Formula & Symmetry & Case & Functional & Remark & Result \\
\hline
Cu3Au-type Ni$_3$Pt & - & dilute Sc dopant & r²SCAN & it replaces Ni & dissolution energy at saturation 1.69 eV; volume change of the host lattice 7.6 Å³ per solute atom; magnetic moment m of the solute -0.1 Bohr magnetons \\
Sr2Bi2Ti2OF2 & I4/mmm & dilute Si solute & r²SCAN & it replaces Bi & dissolution energy at saturation 1.70 eV; volume change of the host lattice -10.0 Å³ per solute atom \\
D8m Mo$_5$Si$_3$ & - & dilute Pd dopant & r²SCAN & it replaces Mo & dissolution energy at saturation 1.08 eV; volume change of the host lattice 0.3 Å³ per solute atom \\
η2-CuAl & C2/m & dilute In solute & r²SCAN & it replaces Al & dissolution energy at saturation 0.35 eV; volume change of the host lattice 6.6 Å³ per solute atom \\
CaRu2Ge2 & I4/mmm & dilute As solute & r²SCAN & it replaces Ge & dissolution energy at saturation -0.05 eV; volume change of the host lattice -0.4 Å³ per solute atom \\
Fe2Al3Si3 & P21/c & dilute Ga solute & r²SCAN & it replaces Si & dissolution energy at saturation 0.26 eV; volume change of the host lattice 2.9 Å³ per solute atom \\
Mn$_2$Co$_2$Al$_7$ & #12 & dilute Ta dopant & r²SCAN & it replaces Co & dissolution energy at saturation 1.13 eV; volume change of the host lattice 10.3 Å³ per solute atom; magnetic moment m of the solute 0.5 Bohr magnetons \\
tetragonal Nb$_5$Ge$_3$ & - & dilute boron substitutional on germanium & r²SCAN & - & dissolution energy at saturation 1.13 eV; volume change of the host lattice -8.8 Å³ per solute atom \\
palladosilicide (Pd$_2$Si) & - & dilute Cr dopant & r²SCAN & it replaces Pd & dissolution energy at saturation 0.16 eV; volume change of the host lattice 1.7 Å³ per solute atom; magnetic moment m of the solute 3.6 Bohr magnetons \\
LaScSb & #139 & dilute P dopant & r2SCAN+rVV10 & it replaces Sb & dissolution energy at saturation 0.46 eV; volume change of the host lattice -14.2 Å³ per solute atom \\
Hf6CO & P-31c & dilute Co solute & r²SCAN & it replaces O & dissolution energy at saturation 2.08 eV; volume change of the host lattice 11.1 Å³ per solute atom \\
MoTe2 & P21/m & dilute In solute & r2SCAN+rVV10 & it replaces Te & dissolution energy at saturation 1.37 eV; volume change of the host lattice 2.5 Å³ per solute atom \\
Sr$_2$CoScAsO$_3$ & #129 & dilute Si dopant & r²SCAN & it replaces Sc & dissolution energy at saturation 1.53 eV; volume change of the host lattice -17.9 Å³ per solute atom \\
TaW$_7$ & #229 & dilute Cu dopant & r²SCAN & it replaces W & dissolution energy at saturation 1.88 eV; volume change of the host lattice -2.8 Å³ per solute atom \\
NiSi$_2$ & #225 & dilute Pt dopant & r²SCAN & it replaces Si & dissolution energy at saturation -0.10 eV; volume change of the host lattice -0.9 Å³ per solute atom \\
D03 TaW$_3$ & - & dilute Sn dopant & r²SCAN & it replaces W & dissolution energy at saturation 1.73 eV; volume change of the host lattice 4.6 Å³ per solute atom \\
chalcopyrite CdSnAs$_2$ & - & dilute Cu dopant & r2SCAN+rVV10 & it replaces Cd & dissolution energy at saturation 0.48 eV; volume change of the host lattice -19.0 Å³ per solute atom \\
NbS & #187 & dilute Mn dopant & r²SCAN & it replaces Nb & dissolution energy at saturation 0.40 eV; volume change of the host lattice 0.7 Å³ per solute atom; magnetic moment m of the solute 3.9 Bohr magnetons \\
Co$_2$Al$_9$ & #14 & dilute Au dopant & r²SCAN & it replaces Co & dissolution energy at saturation 0.73 eV; volume change of the host lattice 11.0 Å³ per solute atom \\
D019 Fe$_3$Sn & - & dilute Co dopant & r²SCAN & it replaces Fe & dissolution energy at saturation 0.55 eV; volume change of the host lattice -0.8 Å³ per solute atom; magnetic moment m of the solute 1.9 Bohr magnetons \\
Ni3Ti-type TiPd$_3$ & - & dilute As dopant & r²SCAN & it replaces Ti & dissolution energy at saturation 0.77 eV; volume change of the host lattice 1.6 Å³ per solute atom \\
DyRu2Si2 & I4/mmm & dilute Y solute & r²SCAN & it replaces Dy & dissolution energy at saturation 0.00 eV; volume change of the host lattice 0.3 Å³ per solute atom \\
Ta$_2$Ge & #62 & dilute As dopant & r²SCAN & it replaces Ge & dissolution energy at saturation 0.25 eV; volume change of the host lattice -0.2 Å³ per solute atom \\
WGe$_2$ & #139 & dilute La dopant & r²SCAN & it replaces W & dissolution energy at saturation 4.76 eV; volume change of the host lattice 23.4 Å³ per solute atom \\
rocksalt NbN & - & dilute In dopant & r²SCAN & it replaces Nb & dissolution energy at saturation 2.09 eV; volume change of the host lattice 8.5 Å³ per solute atom \\
Mg$_2$Pt & #140 & dilute Ni dopant & r²SCAN & it replaces Pt & dissolution energy at saturation 0.24 eV; volume change of the host lattice -5.9 Å³ per solute atom \\
SrSn$_3$ & #166 & dilute Mn dopant & r²SCAN & it replaces Sn & dissolution energy at saturation 0.78 eV; volume change of the host lattice -1.9 Å³ per solute atom; magnetic moment m of the solute 4.3 Bohr magnetons \\
Y5In2Bi2 & Cmce & dilute Al solute & r2SCAN+rVV10 & it replaces In & dissolution energy at saturation 0.01 eV; volume change of the host lattice -4.8 Å³ per solute atom \\
BaRu$_2$Ge$_2$ & #70 & dilute Ga dopant & r²SCAN & it replaces Ge & dissolution energy at saturation 0.29 eV; volume change of the host lattice 1.2 Å³ per solute atom \\
Zr$_4$BN$_3$ & #221 & dilute oxygen substitutional on nitrogen & r²SCAN & - & dissolution energy at saturation 0.17 eV; volume change of the host lattice 0.5 Å³ per solute atom \\
β1-Cu$_3$Al & - & dilute Nb dopant & r²SCAN & it replaces Cu & dissolution energy at saturation 1.43 eV; volume change of the host lattice 10.1 Å³ per solute atom \\
η-Mo$_3$Fe$_3$N & - & dilute Al dopant & r²SCAN & it replaces Fe & dissolution energy at saturation 0.85 eV; volume change of the host lattice 1.2 Å³ per solute atom \\